Computed values

Within harmonic transition-state theory on RPBE//rev-vdW-DF2, the reaction Mo(PhEt)2* → Mo(cyclo[C(CHCH3)CHCHCHCHCH])(PhEt)* + H* on Mo(110) (PhEt: ethylbenzene) is found to have a log10 of the backward rate constant in s⁻¹ (300 °C, per site at unit coverages) of -9.9 and a log10 of the reaction probability per collision from the gas (300 °C) of -9.5.
the reaction chd* → cyclo[CH2CHCHCHCHCH]* + H* on Si-terminated C49-TiSi2(021) (axes a < c < b) (chd: 1,3-cyclohexadiene) was studied in harmonic transition-state theory on RPBE//rev-vdW-DF2 (remark: the surface itself rearranges), where its log10 of the backward rate constant in s⁻¹ (300 °C, per site at unit coverages) equals 8.4.
RuO(C$_{6}$H$_{6}$)* → RuO* + C$_{6}$H$_{6}$* on Ru(10-15) was studied in harmonic transition-state theory on rev-vdW-DF2 (remark: this method missed its lab check on barriers), where its log10 of the backward rate constant in s⁻¹ (300 °C, per site at unit coverages) equals 7.0.
cleavage of boron from surface-bound BBB, with B2 and B both staying adsorbed, on tetragonal MoSi$_{2}$(112) terminated by silicon was studied in harmonic transition-state theory on rev-vdW-DF2 (remark: this method missed its lab check on barriers; the surface itself rearranges; an adsorbed atom has sunk below the surface; the saddle has no imaginary mode on a rigid slab; the barrier may be too low, as DFT didn't follow the whole path), where its log10 of the backward rate constant in s⁻¹ (300 °C, per site at unit coverages) equals 5.5.